formula & space group & system & functional & remark & result & experiment \\
\hline
zirconium tantalum nitride (Zr3TaN2) & Cmcm & (021) facet & r2SCAN meta-GGA & - & surface formation energy 2.42 J m⁻² & - \\
niobium cobalt silicide (Nb2CoSi2) & C2/m & - & r2SCAN meta-GGA & - & largest atom-resolved magnetic moment 0.71 μB; μ_0M 0.00 T; absolute value of the spin polarization at E_F 0.00 %; lowest energy among non-FM spin configurations, referenced to FM -15 meV per magnetic atom & - \\
sodium zirconium oxide (NaZr2O2) & R-3m & - & r2SCAN meta-GGA & - & density ρ 5.32 g/cm3; energy above the lowest-energy combination of other phases 138 meV atom⁻¹; cohesion energy 5.81 eV per atom; DOS at the Fermi level 0.51 per eV per atom & - \\
lutetium neptunium oxide (LuNpO4) & R-3m & - & r2SCAN meta-GGA & - & largest atom-resolved magnetic moment 1.81 μB; μ_0M 0.31 T; lowest energy among non-FM spin configurations, referenced to FM 3.4 meV per magnetic atom & - \\
magnesium scandium nitride (Mg3ScN3) & P6_3/mmc & - & r2SCAN meta-GGA & - & calculated electronic band gap 2.27 eV & - \\
Y-Ni-Zn compound Y2NiZn & Amm2 & point defect H_{i} & MS2 & in a cell of 8 atoms & binding energy of an extra hydrogen atom to the host lattice 0.79 eV; lattice volume expansion due to a single hydrogen interstitial 1.3 Å³ & - \\
strontium aluminum nitride (Sr3Al2N4) & Pnna & - & r2SCAN meta-GGA & - & mean atomic volume 15.7 A^3/atom & - \\
Ba5Co5O13F & Cc & (010) surface & r2SCAN+U & with the H2O split & E_ads (H2O, metal/metalloid ion site) -1.47 eV; E_ads(CO) − E_ads(H2O) on a metal or metalloid ion 1.13 eV & - \\
SiTe2 & P-3m1 & - & vdW-DF-cx & - & formation energy per atom 0.03 eV per atom & - \\
manganese silicide (MnSi2) & Cmce & - & r2SCAN meta-GGA & - & density ρ 4.73 g/cm3; energy above the lowest-energy combination of other phases 22 meV atom⁻¹; cohesion energy 4.40 eV per atom; DOS at the Fermi level 0.09 per eV per atom & MnSi2 (tetragonal): density = 5.24 g/cm³ \\
calcium lanthanum ruthenium silicide (CaLaRu4Si4) & P4/mmm & - & r2SCAN meta-GGA & - & formation energy per atom -0.86 eV per atom & - \\
magnesium aluminum oxide (Mg13Al2O16) & C2/m & - & r2SCAN meta-GGA & - & formation energy per atom -2.95 eV per atom & - \\
Ag14Sb12O37 & R-3 & - & PET-MAD corrected by r2SCAN, by classical dynamics & - & Arrhenius activation energy of silver diffusivity in the pristine bulk crystal from MD simulations using a DFT-corrected machine-learning potential 0.13 eV; log₁₀ D*_Ag (600 K, perfect crystal, value or upper limit) -5.20 log₁₀ of cm²/s & - \\
TlNb8Hf4Si12Sb8Te4 & Cmmm & - & r2SCAN+rVV10 & - & formation energy per atom -0.57 eV per atom & - \\
titanium tungsten carbide (Ti3WC4) & C2/m & - & r2SCAN meta-GGA & - & magnetic moment 0.00 μB per atom & - \\
nickel cobalt telluride (Ni3CoTe8) & R-3 & (10-14) facet & r2SCAN meta-GGA & perhaps lowered by a distortion & surface formation energy 0.38 J m⁻² & - \\